Computed values

Within ωB97M-V//ωB97X-D3(BJ), gaseous MoCpH(CO)2⁺ (doublet, cation of: dicarbonyl(cyclopentadienyl)hydridomolybdenum) is found to have a quartet-state electronic energy with respect to the doublet state of 0.29 eV.

gaseous TaS (name: tantalum monosulfide) was studied in ωB97M-V//ωB97X-D3(BJ) (remark: a ground state's spin is unsure), where its quartet-state electronic energy with respect to the doublet state equals 0.40 eV.

Within r²SCAN-D4//ωB97X-D3(BJ), gaseous RuF3(NH2)⁺ (doublet, cation of: amidotrifluororuthenium) is found to have a quartet-state electronic energy with respect to the doublet state of 0.29 eV.

Within B2GP-PLYP-D3(BJ)//ωB97X-D3(BJ), gaseous Ru(C4H6)⁻ (doublet, anion of: (butadiene)ruthenium) is found to have a quartet-state electronic energy with respect to the doublet state of 0.47 eV.

gaseous ReBr5⁺ (doublet, cation of: rhenium pentabromide) was studied in r²SCAN-D4//ωB97X-D3(BJ), where its quartet-state electronic energy with respect to the doublet state equals 0.49 eV.

gaseous MoOClI⁻ (doublet, anion of: chloroiodooxomolybdenum) was studied in B2GP-PLYP-D3(BJ)//ωB97X-D3(BJ), where its quartet-state electronic energy with respect to the doublet state equals 0.30 eV.

Within r²SCAN-D4//ωB97X-D3(BJ), gaseous Ru(OMe)2⁺ (doublet, cation of: dimethoxoruthenium) (remark: a ground state's spin is unsure) is found to have a quartet-state electronic energy with respect to the doublet state of -0.07 eV.

Within B2GP-PLYP-D3(BJ)//ωB97X-D3(BJ), gaseous Fe(dmbd)(CO)2⁺ (doublet, cation of: dicarbonyl(2,3-dimethylbutadiene)iron) (remark: a ground state's spin is unsure) is found to have a quartet-state electronic energy with respect to the doublet state of 0.47 eV.